DFT results

Task: estimate the ensemble Monte Carlo (on r2SCAN's valleys corrected by HSE06) result for Zn4BeS5 (I-4m2).
Answer: mean velocity of electrons over their first 50 nm at 100 kV/cm 1.76 10⁷ cm/s and drift velocity of electrons at 100 kV/cm 1.74 10⁷ cm/s

Task: estimate the ensemble Monte Carlo (on r2SCAN's valleys corrected by HSE06) result for Mg2CdSe3 (Cc).
Answer: mean velocity of electrons over their first 50 nm at 100 kV/cm 2.17 10⁷ cm/s and drift velocity of electrons at 100 kV/cm 1.45 10⁷ cm/s

Q: What does ensemble Monte Carlo (on r2SCAN's valleys corrected by HSE06) give for MgZn2S3 (Cmc21)?
A: The mean velocity of electrons over their first 50 nm at 100 kV/cm is 1.79 10⁷ cm/s and the drift velocity of electrons at 100 kV/cm is 1.82 10⁷ cm/s.

Task: estimate the ensemble Monte Carlo (on r2SCAN's valleys corrected by HSE06) result for AlGeSe3 (P-31m).
Answer: mean velocity of electrons over their first 50 nm at 100 kV/cm 2.02 10⁷ cm/s and drift velocity of electrons at 100 kV/cm 0.95 10⁷ cm/s

Task: estimate the ensemble Monte Carlo (on r2SCAN's valleys corrected by HSE06, with an input set by hand) result for Al2ZnSe4 (I-4) (bands: hse06, direction: fastest, kelvin: 300, field: 100, length: 50, height: 0.4) (remark: with an input chosen by hand).
Answer: mean velocity of electrons over their first 50 nm at 100 kV/cm 2.05 10⁷ cm/s and electron mobility along the field by Monte Carlo 490 cm²/(V s)

Task: estimate the ensemble Monte Carlo (on r2SCAN's valleys corrected by HSE06) result for Ga2MgS4 (R-3m).
Answer: mean velocity of electrons over their first 50 nm at 100 kV/cm 1.81 10⁷ cm/s and drift velocity of electrons at 100 kV/cm 1.70 10⁷ cm/s

Task: estimate the ensemble Monte Carlo (on r2SCAN's valleys corrected by HSE06, with an input set by hand) result for InSiO3 (P-31m) (bands: hse06, direction: fastest, kelvin: 300, field: 100, length: 50, height: 1.7) (remark: with an input chosen by hand).
Answer: mean velocity of electrons over their first 50 nm at 100 kV/cm 1.21 10⁷ cm/s and electron mobility along the field by Monte Carlo 220 cm²/(V s)

Task: estimate the ensemble Monte Carlo (on r2SCAN's valleys corrected by HSE06) result for CdHgMg2Se4 (I-4) (bands: hse06, direction: fastest, kelvin: 300, field: 100, length: 50).
Answer: mean velocity of electrons over their first 50 nm at 100 kV/cm 2.47 10⁷ cm/s and electron mobility along the field by Monte Carlo 400 cm²/(V s)

Q: What does Monte Carlo on r2SCAN's valleys give for InSiS3 (P-31m) (bands: r2scan, direction: fastest, kelvin: 300, field: 100, length: 50)?
A: The mean velocity of electrons over their first 50 nm at 100 kV/cm is 1.42 10⁷ cm/s and the electron mobility along the field by Monte Carlo is 250 cm²/(V s).

Task: estimate the ensemble Monte Carlo (on r2SCAN's valleys corrected by HSE06) result for GaCuSeS (I212121).
Answer: mean velocity of electrons over their first 50 nm at 100 kV/cm 3.19 10⁷ cm/s and drift velocity of electrons at 100 kV/cm 0.78 10⁷ cm/s

Q: What does ensemble Monte Carlo (on r2SCAN's valleys corrected by HSE06) give for ZnHg2S3 (Cmc21)?
A: The mean velocity of electrons over their first 50 nm at 100 kV/cm is 3.37 10⁷ cm/s and the drift velocity of electrons at 100 kV/cm is 1.14 10⁷ cm/s.

Task: estimate the ensemble Monte Carlo (on r2SCAN's valleys corrected by HSE06) result for Zn2P2S6 (C2/m).
Answer: mean velocity of electrons over their first 50 nm at 100 kV/cm 1.08 10⁷ cm/s and drift velocity of electrons at 100 kV/cm 1.05 10⁷ cm/s